First-principles data

formula	symmetry	functional	result
C₁₂H₁₄AgF₆N₆P	C2/c	r2SCAN+rVV10	mean Bader basin volume (Ag) 23.3 Å³; mean Bader basin volume (C) 8.2 Å³; mean Bader basin volume (P) 2.2 Å³; mean Bader basin volume (N) 12.7 Å³; mean Bader basin volume (H) 5.8 Å³; mean Bader basin volume (F) 14.9 Å³
CeCo₉Ga₄	I4/mcm	DFT-r2SCAN	mean Bader basin volume (Ce) 20.0 Å³; mean Bader basin volume (Co) 12.5 Å³; mean Bader basin volume (Ga) 13.7 Å³